DFT results

HfB2 (hafnium diboride) (space group P6/mmm), V_Hf–H complex; RPBE on rescaled r2SCAN geometries (remark: not checked against measurements); log₁₀(N_vac/N_host) for a trapped H fraction of 0.5 at T = 100 °C: -18.0; log₁₀(N_vac/N_host) for a trapped H fraction of 0.5 at T = 400 °C: -10.4; log₁₀(N_vac/N_host) for a trapped H fraction of 0.5 at T = 800 °C: -6.9